Computed values

Task: estimate the RPBE//r2SCAN+rVV10 result for the etch step (*Si)GeCl3 + HF(g) → *SiH + GeCl3F(g) (HF breaking the last Ge-Si back bond) on Si(111) covered by 1 ML H (one per top Si atom) (surface unit cell of 1.15 nm²) (remark: not checked against measurements).
Answer: adsorption energy before reaction (negative if bound) -0.05 eV, ΔE (separated reactants → separated products) -0.23 eV, reaction energy from the separated reactants to the adsorbed products, before desorption -0.07 eV and ΔE_des of the gaseous product -0.16 eV

Q: What does HSE06-D3(BJ)//r2SCAN+rVV10 give for the reaction O-H* + SiMe2(NMe2)2 → O-SiMe2(NMe2)* + HNMe2 (first ligand exchange) on silanol-terminated SiO2(101) in the α-cristobalite structure, αOH = 4.9 OH/nm² (single silanols only) (surface cell area 1.63 nm²) (remark: not checked against measurements)?
A: The adsorption energy before reaction (negative if bound) is -1.00 eV, the energy of the separated products relative to the separated reactants is -1.06 eV and the reaction energy ΔE, separated reactants → separated products, at the most favorable site found is -1.36 eV.